We ran ωB97M-V//ωB97X-D3(BJ) on gaseous BO2⁻ (anion of: boron dioxide) and found that its multiplicity of the electronic ground state is 1.

When an O vacancy (charge +1; the missing O was bonded to 1 In, 1 Ga and 1 Zn; nearest metals Ga at 1.7 Å, In at 1.9 Å, Zn at 2.0 Å, Ga at 3.2 Å and Zn at 3.5 Å) in amorphous phase of In-Ga-Zn-O with 2:1:1 cation stoichiometry is calculated with HSE06 on r2SCAN geometries (remark: not checked against measurements; a learned potential made the glass; this form is never the stable one in HSE06), the overall ESR hyperfine broadening from In, Ga and H nuclei (standard deviation σ) is 228.8 mT, the root-mean-square width of the entire electron spin resonance spectrum arising from indium, gallium and hydrogen hyperfine interactions (neglecting the nucleus that broadens it most) is 33.1 mT and the normalized participation ratio of the spin density (~170-atom cell) is 0.048.

When an ordered monolayer of the phosphonic acid C10H6F17O3P (R-PO(OH)2 → RPO3* + H2, R = 1H,1H,2H,2H-perfluorodecyl) on W(110) (clean surface) (2.83 molecules per nm², 1 per cell) is calculated with r2SCAN+rVV10 on rev-vdW-DF2 geometries (remark: this kind of calculation missed its lab check; such changes were mostly too negative), the change in work function after coating (Δφ) is -0.82 eV.

We ran r²SCAN on PtAl2(110) (CaF2 structure) with 1 F_ads per cell (148 Å² surface cell) and found that its mean Al-F bond length between added atoms and substrate is 1.85 Å.